Simulation summary

Formula; Method; Remark; log10 of the upper limit to the rate constant in s⁻¹ at 300 °C in 100 Pa of N2
gas-phase reaction SiHF3 → SiF3 + H; a collision-limit estimate on ωB97M(2)//PBE0-D3(BJ) with Lindemann falloff; not checked against measurements; -22.8
gas-phase reaction Al(N(CH3)2)2(CH3) → Al(N(CH3)2)(CH3) + N(CH3)2; a collision-limit estimate on CCSD(T)//PBE0-D3(BJ) with Lindemann falloff; not checked against measurements; -15.6